Computed values

[PET-OMat-S (machine-learned potential)] VPd5Au2 (I4/mmm), neutral Pd-on-V antisite, 32-atom cell, from the pure elements: E_form = 0.9 eV
[DFT (r2SCAN)] PtSSe, As_{Se} center (site 2 of 3) in a sheet, site fraction 1/9: unit-cell parameter a = 3.613 angstrom, b-axis lattice constant = 18.86 angstrom, thickness between the outermost atoms = 2.909 angstrom, average distance from the impurity site to the 3 nearest atoms = 2.447 angstrom, relative change in area per atom = 0.361 %
[PBEsol+DMFT] PtNi3O6 (platinum nickel oxide) (R3), Pd_{Ni} center (site 3 of 3), site fraction 1/12 (remark: doubtful: the result may have an error that comes from the set-up or the analysis): maximum dynamically screened moment of a d shell in the paramagnetic state = 1.769 Bohr magnetons, largest instantaneous d-shell moment m_inst = 1.852 Bohr magnetons
[DFT (r2SCAN)] CaPdAlSi2 (calcium palladium aluminum silicide) (I-4m2): unit-cell parameter a = 4.084 angstrom, c = 10.52 angstrom